Task: estimate the HSE06 ΔSCF on r²SCAN geometries result for the Ca-Zr pair (Ca$_\text{Ga}$–Zr$_\text{Ga}$) in β-gallium oxide (charge 0, on the Ga site with 6 O at 1.94 to 2.07 Å, atom: O with 2 Ga at 1.85 to 2.01 Å, 1 Zr at 2.11 Å and 1 Ca at 2.35 Å, 2.1 Å from the defect) (remark: such values missed their lab check).
Answer: O 1s core-level shift relative to the same site in the perfect crystal -0.11 eV and O 1s XPS chemical shift vs. the mean of all oxygen sites in the defect-free crystal -0.01 eV

Task: estimate the r2SCAN result for vacancy-assisted Ge migration in titanium silicon carbide (Ti$_3$SiC$_2$) (P6$_3$/mmc) (occupying the Si lattice site, associated with a missing Si atom).
Answer: Q$_B$(Ge, TS) from Bader charge analysis -1.20 e, magnetic moment of Ge at the transition state 0.01 μB, defect relaxation volume in the saddle-point configuration 3.6 Å^3, nearest germanium-silicon distance at the transition state 2.45 angstrom and nearest germanium-titanium distance at the transition state 2.51 angstrom

Task: estimate the HSE06 on r²SCAN geometries result for calcium oxide (CaO) (Fm$\bar{3}$m) (tensile loading in the [110] direction, uniaxial stress state) (remark: the same calculation in r2SCAN missed its lab check; in r2SCAN an instability sets in before the peak).
Answer: theoretical tensile strength (estimated at the strain of the r2SCAN stress peak) 24.2 GPa

Q: What does r²SCAN molecular dynamics give for the recoil ejection of Al from the surface of reconstructed amorphous Al$_2$O$_3$ with F (single MD trajectory, 20.64 eV outward normal recoil of Al (3 Al-O, 1 Al-F surface bonds, depth 2.74 Å below the top atom), cell area 1.11 nm², 0 K) (remark: a learned potential made the glass)?
A: The ΔPE at 4.5 fs is 1.58 eV, the ΔPE at 9.26 fs is 4.11 eV, the ΔPE at 13.56 fs is 6.45 eV, the ΔPE at 19.34 fs is 9.49 eV, the ΔPE at 26.11 fs is 12.01 eV and the ΔPE at 32.48 fs is 13.10 eV.

Q: What does PBE0-D3(BJ) on r²SCAN+rVV10 geometries give for the reaction Al-N + H2S → Al-SH + H-N of one molecule with one Al-N bond in AlN with an amorphous structure (for one 1.84 Å bond chosen for a low-energy transition state, attacked Al bonded to 4 N, leaving N bonded to 4 Al at 87°, 119° and 125° to that bond) (remark: a learned potential made the glass)?
A: The calculated band gap E$_g$ at Γ of the pristine host (no molecule present) is 4.21 eV and the calculated Γ-point electronic gap of the cell in the initial state (molecule in place, not yet reacted) is 4.33 eV.

Q: What does rev-vdW-DF2 give for SiF$_3$I surface species on a Mo$_5$Si$_3$(110) slab with silicon termination (remark: this method missed its lab check)?
A: The ΔE$_{ads}$ (negative for stable adsorption) is -0.38 eV and the ΔE$_{form}$ (ref. HF(g), SiH$_4$(g), HI(g), H$_2$(g)) is -4.80 eV.

Task: estimate the HSE06 result for a vacant O site with NH introduced, near the interface of amorphous HfO$_2$ on amorphous SiO$_2$ (z = 1.2 Å into amorphous HfO$_2$, with z = 0 at interface 1) (remark: one site in one model; the passivant doesn't stay bonded at the defect; its depth differs with its charge; this method missed its lab check).
Answer: Fermi contact coupling of 14N at the atom carrying the most spin, charge state +5 12.8 MHz

Q: What does rev-vdW-DF2//r²SCAN+rVV10 give for the reaction O-La(C5H5)2* + H2O → O-La(C5H5)(OH)* + CpH (co-reactant's ligand exchange; following O-H* + LaCp3 → O-La(C5H5)2* + CpH; the grafted La is bonded to one O and two OH of the surface) on hydroxylated h-La$_2$O$_3$(0001) with 10.0 OH/nm² (1.20 nm² simulation cell) (remark: r2SCAN+rVV10 missed its lab check on barriers; the barrier may be largely the molecule's release from another site; the reference surface relaxed to a lower form; the surface rearranged as it relaxed)?
A: The surface reaction barrier from the adsorbed reactant, E$_{act}$ is 0.85 eV, the apparent activation energy (TS relative to the separated reactants) is -0.06 eV, the ΔE‡_rev (adsorbed products) is 0.36 eV and the overall kinetic barrier for reaction and desorption (largest cumulative climb between any state and a later one) is 0.99 eV.

Q: What does harmonic transition-state theory on rev-vdW-DF2 give for the reaction NiCp2* → Ni(Cp)* + (Cp)* on Ni/Si-terminated NiSi(111) precovered with 5.2 Cl per nm² (periodic surface cell of 1.54 square nanometres) (remark: this method missed its lab check on clean surfaces' barriers; the layer rearranges into a higher form than its reference, and a lower one may exist; the search may have missed a lower arrangement of the layer; DFT didn't follow the whole path; may be too fast, as any rise to the separated fragments isn't counted)?
A: The log10 of the forward rate constant in s⁻¹ at 200 °C is -2.9, the log10 of the forward rate constant in s⁻¹ at 300 °C is -0.2 and the log10 of the forward rate constant in s⁻¹ at 400 °C is 1.6.

Q: What does r2SCAN give for a Cd-on-Te antisite in cadmium telluride (CdTe) (charge +2, atom: Cd with 4 Cd at 3.32 to 3.44 Å, part of the defect)?
A: The ground-state partial charge on cadmium from Bader analysis is 0.11 e and the change in Cd Bader charge relative to the perfect crystal is -0.49 e.

Q: What does r²SCAN+rVV10 on rev-vdW-DF2 geometries give for an ordered monolayer of the phosphonic acid C10H6F17O3P (R-PO(OH)2 → RPO3H* + ½ H2, R = 1H,1H,2H,2H-perfluorodecyl) on (111) face of bare platinum (surface density 3 molecules per nm², 1 in each cell) (remark: this kind of calculation missed its lab check; such changes were mostly too negative)?
A: The change in work function after coating (Δφ) is -0.11 eV.

Task: estimate the rev-vdW-DF2//r²SCAN+rVV10 result for the ligand transfer F* + AlH(CH3)2 → H* + AlF(CH3)2, which hands H to a top Al atom (originally bonded to 6 F) on α-AlF3(01-12) at its sixfold site (1.92 nm² cell) (remark: r2SCAN+rVV10 missed its lab check on barriers; a higher saddle may lie on the way; a lower path may exist).
Answer: activation energy referenced to the starting configuration of the path 1.02 eV, energy of the transition state relative to the isolated reactants -0.51 eV, barrier for the reverse step, starting from the adsorbed products 2.07 eV and overall barrier height with desorption, max(E$_j$ − E$_i$) for state j after state i 2.50 eV

Q: What does r²SCAN+rVV10//rev-vdW-DF2 give for the reaction HCOOH* → HCO* + OH* on Rh(211) precovered with 1.7 (Cp) per nm² (periodic surface cell of 1.78 square nanometres) (remark: not checked against measurements; the search may have missed a lower arrangement of the layer; the slab's lower magnetic state isn't used)?
A: The reaction energy relative to isolated adsorbed species, without coadsorbate interactions is -0.65 eV.

Q: What does RPBE give for B substituting for Si at the metastable form of the coincidence interface of Si-terminated NiSi2(111) with O-terminated α-quartz SiO2(0001) (one solute atom per 0.88 nm², matched at 7:4 surface cells, rotated by 19.1°, SiO2 strained by 2.4% and 2.4%) (remark: the same calculation in r2SCAN missed its lab check; an idealized interface, with no sites tried inside the SiO2; the partner has distorted; the clean interface may be only metastable; the fracture surfaces are metastable; the conductor would break within itself first; the bare oxygen-rich face may have a lower form)?
A: The free-surface minus interface segregation energy per solute atom (Rice-Wang, negative = embrittling), with the solute on the NiSi$_2$ fracture surface is -0.08 eV.

Task: estimate the PBEsol ΔSCF on r²SCAN+rVV10 geometries result for a surface Zr atom (bonded to 6 O, and to F of the adsorbate; 1.2 Å below the adsorbate-free surface's top heavy atom) beside reacted CF2 (split into CHFO (with OH from the slab, on Zr) and F (on Zr)) on hydroxylated m-ZrO$_2$($\bar{1}$11) slab with 4.5 bridge-bonded OH per nm² of surface (at a coverage of 0.75/nm²) (remark: its lab check passed, but had no case like this; other products may be lower; less sure for a transition metal in a compound).
Answer: ΔBE(Zr 3d5/2) vs. the substrate peak 0.27 eV

Q: What does ωB97M-V/SMD//B3LYP-D4 give for aqueous-phase hydrolysis of the B–N linkage in the cluster B(OH)$_2$-NHBH$_2$ modelling boron nitride (associative mechanism, in pure water, 3 extra water molecules treated explicitly) (remark: this method missed its lab check; the change with temperature is unreliable; a lower path may exist)?
A: The decadic logarithm of the Eyring–Polanyi rate per bond in s⁻¹ at 80 °C in neat water is -3.4 and the decadic logarithm of the Eyring–Polanyi rate per bond in s⁻¹ at 160 °C in neat water is -1.8.

Task: estimate the PBEsol ΔSCF on HSE06 geometries result for an O atom (bonded to 2 Si at 1.64 to 1.65 Å with an angle of 144°; 2.4 Å from the defect's centre; 3.9 Å into the amorphous SiO2 from the interface) at an O vacancy (charge 0; 3.9 Å into the amorphous SiO2 from the interface) in a stack of SiO2 on 4H-SiC(11-20) (remark: atoms' shifts narrowly missed their lab check; one small model of the interface).
Answer: O 1s binding energy shift with respect to the same atom without the defect -0.28 eV, initial-state O 1s binding energy shift relative to the same atom in the defect-free structure -0.04 eV and screening part of the defect-induced O 1s core-level shift (same atom, with vs. without the defect) -0.24 eV

Q: What does r²SCAN+rVV10//rev-vdW-DF2 give for the reaction Sc(acac)3* → Sc(CH3C(O)CHC(CH2)O)(acac)2* + H* on Al/Sc-terminated Al3Sc(111) precovered with 3.4 C2H5 per nm² (2.03 nm² cell, acac: acetylacetonate) (remark: the same calculation in rev-vdW-DF2 missed its lab check on clean surfaces' barriers; any barrier to entering the layer is left out)?
A: The transition-state energy referenced to the vapour-phase reactant is -0.35 eV.

Task: estimate the r²SCAN+rVV10 result for the band of the symmetric C-H stretch of CH3 bonded to Si (3 modes per cell) at the reacting site before the step O-SiMe3* + AlMe2(OiPr) → O-AlMe(OiPr)* + SiMe4 (earlier: SiMe3(NMe2) binds at O-H and loses NMe2 as HNMe2) on α-cristobalite SiO2(101) with 4.9 single silanols per nm² (1.6 nm² cell) (remark: such values missed their lab check in r2SCAN+rVV10).
Answer: intensity-weighted ⟨ν̃_harm⟩ 3008 cm-1, Morse-corrected vibrational frequency 2882 cm-1 and vibrational wavenumber in the harmonic approximation with hydrogen exchanged for deuterium 2162 cm-1

Task: estimate the HSE06 result for Ga_Si near the SiO$_2$/Al$_{0.25}$Ga$_{0.75}$N heterointerface on the polar faces (1.8 Å into a-SiO$_2$ from interface 1, where SiO$_2$ meets the metal-polar (0001) face of Al$_{0.25}$Ga$_{0.75}$N, site with 4 bonds to O) (remark: one site in one model; this method missed its lab check).
Answer: (0/-1) charge transition level above the VBM of Al$_{0.25}$Ga$_{0.75}$N 0.99 eV, E$_{CBM}$(Al$_{0.25}$Ga$_{0.75}$N) − ε(0/-1) 2.73 eV, ε(0/-1) − E$_{VBM}$, a-SiO$_2$ 1.99 eV and trap level (0/-1) below E$_C$ of a-SiO$_2$ 5.48 eV

Q: What does r2SCAN give for an O atom (bonded to 3 In and 1 Ga; 3.46 Å from the defect) at interstitial H (charge -1; as H on metal; nearest metals In at 1.8 Å, In at 1.9 Å, In at 2.7 Å, In at 3.0 Å and Zn at 3.2 Å) in amorphous In-Ga-Zn oxide (In:Ga:Zn = 3:2:1) (remark: such values missed their lab check; a learned potential made the glass; usually not the lowest form at this charge)?
A: The ¹⁷O quadrupolar coupling constant C_Q is 2.40 MHz and the η$_Q$ is 0.04.

Task: estimate the r2SCAN result for Hf replacing Si in tantalum disilicide (TaSi$_2$) (P6$_2$22) (element-rich limits at μ$_i$ = μ$_i$(pure element) or where a vacancy formation energy reaches zero, other compounds neglected) (remark: not checked against measurements).
Answer: dissolution energy of Hf from bulk Hf (Ta-rich) 1.09 eV and dissolution energy of Hf from bulk Hf (Si-rich) 1.78 eV

Task: estimate the RPBE result for Cu (fcc) sigma-9 (221)[1$\bar{1}$0] symmetric tilt boundary containing Ga (one solute per 0.77 nm² of boundary area) (remark: the same calculation in r2SCAN missed its lab check).
Answer: ΔE$_{seg}$ for the most stable segregation site, bulk Cu substitutional reference (negative = attractive) -0.08 eV

Task: estimate the LC-ωPBE-D3(BJ)/SMD//B3LYP-D4 result for aqueous-phase scission of the scandium–oxygen bond in ScCl$_2$(H$_2$O)-OSc(OH)$_2$(H$_2$O) (a molecular model for Sc$_2$O$_3$) by H$_2$O$_2$ (whose oxygen–oxygen bond stays intact) (1 M etchant, 3 more waters treated explicitly, bond from the metal to the incoming group forms first) (remark: this method missed its lab check; includes the metal's uptake of water; the metal may hold too few waters; forms with a further bridge, which can be much lower, were left out).
Answer: free energy of the pre-reaction complex with respect to the isolated reactants at 25 °C -73.9 kJ/mol, Gibbs free energy at 25 °C of intermediate Int1 (after the metal binds a new ligand other than water, before bond cleavage) referenced to the infinitely separated reactants -93.8 kJ/mol, Gibbs free energy of the second intermediate (bond intact, new non-water ligand on the metal) relative to the separated reactants at 25 °C -103.6 kJ/mol, Gibbs energy of the third transition state relative to the separated reactants (Sc-O forms, Sc-O breaks and H transfer, 25 °C) -53.7 kJ/mol and free energy of the product complex with respect to the isolated reactants at 25 °C -81.5 kJ/mol